With r2SCAN + one-dimensional multiphonon theory with HSE06 coupling, we obtain for interstitial Rh in wurtzite GaN (space group P63mc) (net spin 0 μB at charge +3 and 1 μB at charge +2) (remark: from an extrapolated curve; other routes probably dominate; depends on where the coupling is taken; such values missed their lab check badly, and real capture can be far faster) a direct multiphonon-emission cross section for conduction-band electron capture at 300 K, q = +3 of 1.4e-18 cm².
Calculations on interstitial Ta in monoclinic hafnium oxide (net spin 0 μB at charge +1 and 1 μB at charge 0) with HSE06 + one-dimensional multiphonon theory (remark: the carrier changes its orbital on the way; from an extrapolated curve; near or past the s-wave limit, so it only shows fast capture; such values missed their lab check badly, and real capture can be far faster) yield a direct multiphonon-emission cross section for conduction-band electron capture at 300 K, q = +1 of 2e-13 cm², a direct multiphonon-emission cross section for conduction-band electron capture at 150 K, q = +1 of 4.1e-13 cm², a direct multiphonon-emission cross section for conduction-band electron capture at 450 K, q = +1 of 1.3e-13 cm², an electron capture coefficient C_n at 300 K by direct multiphonon capture, initial charge state +1 of 1.9e-06 cm³/s and an apparent activation energy for thermally activated electron capture, from σ_n(T) near 300 K, capture at charge +1 of -0.03 eV.
With r2SCAN + one-dimensional multiphonon theory with HSE06 coupling, we obtain for a Ge substitutional on N in aluminum nitride (AlN) (net spin 3 μB at charge +2 and 2 μB at charge +1) (remark: such values missed their lab check badly, and real capture can be far faster) a σ_p (direct multiphonon, 300 K, q = +1) of 2e-20 cm².
Calculations on a B substitutional on Si in alpha-quartz silica (net spin 1 μB at charge 0 and 0 μB at charge -1) with HISS + one-dimensional multiphonon theory with HSE06 coupling (remark: one vibration describes it poorly; the carrier changes its orbital on the way; from an extrapolated curve; other routes probably dominate; such values missed their lab check badly, and real capture can be far faster) yield a σ_p (direct multiphonon, 300 K, q = -1) of 7.7e-15 cm².
With HISS + one-dimensional multiphonon theory with HSE06 coupling, we obtain for an O vacancy in IGZO (InGaZnO4) (space group P2/m) (with its cations ordered, on the O site with 1 Ga + 3 In neighbours at a mean 2.15 Å, net spin 0 μB at charge +2 and 1 μB at charge +1, in a metastable form at charge +1) (remark: one charge is never the lowest (negative U); from an extrapolated curve; near or past the s-wave limit, so it only shows fast capture; such values missed their lab check badly, and real capture can be far faster) a direct multiphonon-emission cross section for conduction-band electron capture at 300 K, q = +2 of 1.1e-12 cm².
Calculations on interstitial Ta in 4H-silicon carbide (net spin 1 μB at charge +2 and 0 μB at charge +1) with r2SCAN + one-dimensional multiphonon theory with HSE06 coupling (remark: from an extrapolated curve; other routes probably dominate; such values missed their lab check badly, and real capture can be far faster) yield a σ_p (direct multiphonon, 300 K, q = +1) of 1.1e-22 cm².
Calculations on a P substitutional on Al in α-alumina (net spin 1 μB at charge -1 and 0 μB at charge -2) with HISS + one-dimensional multiphonon theory with HSE06 coupling (remark: such values missed their lab check badly, and real capture can be far faster) yield a direct multiphonon-emission cross section for conduction-band electron capture at 300 K, q = -1 of 4.7e-19 cm².
Calculations on a Sb substitutional on N in beta-silicon nitride (space group P6_3/m) (on the N site with 3 Si neighbours at a mean 1.74 Å, net spin 0 μB at charge +2 and 1 μB at charge +1, in a metastable form at charge +2) with HISS + one-dimensional multiphonon theory with HSE06 coupling (remark: it has rearranged away from the named sites; one charge is never the lowest (negative U); depends on where the coupling is taken; such values missed their lab check badly, and real capture can be far faster) yield a σ_p (direct multiphonon, 300 K, q = +1) of 7.8e-21 cm².
With HSE06 + one-dimensional multiphonon theory, we obtain for a Zn substitutional on La in hexagonal lanthanum oxide (space group P-3m1) (net spin 2 μB at charge +1 and 1 μB at charge 0) (remark: the same atoms are lower as another defect; the host also self-traps holes; from an extrapolated curve; such values missed their lab check badly, and real capture can be far faster) a σ_p (direct multiphonon, 300 K, q = 0) of 1.1e-15 cm², a σ_p (direct multiphonon, 150 K, q = 0) of 1.3e-15 cm², a σ_p (direct multiphonon, 450 K, q = 0) of 1e-15 cm², a hole trapping coefficient at 300 K via direct multiphonon emission, trap charge state 0 prior to capture of 8.8e-09 cm³/s and an activation energy of the hole capture cross section near 300 K for charge state 0 of -0.01 eV.
With HISS + one-dimensional multiphonon theory with HSE06 coupling, we obtain for Mn on a lattice site in silicon (Si) (net spin 2 μB at charge +1 and 3 μB at charge 0) (remark: may be a broken-symmetry spin state; the carrier changes its orbital on the way; from an extrapolated curve; such values missed their lab check badly, and real capture can be far faster) a σ_p (direct multiphonon, 300 K, q = 0) of 1.7e-16 cm².
Calculations on Ag on a lattice site in germanium (Ge) (net spin 2 μB at charge -1 and 1 μB at charge -2) with HSE06 + one-dimensional multiphonon theory (remark: the spin is unsure; from an extrapolated curve; other routes probably dominate; such values missed their lab check badly, and real capture can be far faster) yield a direct multiphonon-emission cross section for conduction-band electron capture at 300 K, q = -1 of 4e-20 cm², a direct multiphonon-emission cross section for conduction-band electron capture at 150 K, q = -1 of 2e-21 cm², a direct multiphonon-emission cross section for conduction-band electron capture at 450 K, q = -1 of 1.3e-19 cm², an electron capture coefficient C_n at 300 K by direct multiphonon capture, initial charge state -1 of 1e-12 cm³/s and an apparent activation energy for thermally activated electron capture, from σ_n(T) near 300 K, capture at charge -1 of 0.09 eV.
Calculations on a Li substitutional on Zr in monoclinic zirconia (net spin 1 μB at charge 0 and 0 μB at charge -1) with DD-r2SCAN + one-dimensional multiphonon theory with HSE06 coupling (remark: the host also self-traps holes; from an extrapolated curve; near or past the s-wave limit, so it only shows fast capture; such values missed their lab check badly, and real capture can be far faster) yield a σ_p (direct multiphonon, 300 K, q = -1) of 3e-13 cm².